With DFT-PBE, we obtain for PbSi4Ge5 (space group Imm2, no. 44) a V/N of 24.5 Å3/atom.
With DFT-PBE, we obtain for NaGaSeTe (space group P4/mmm, no. 123) a V/N of 24.8 Å3/atom.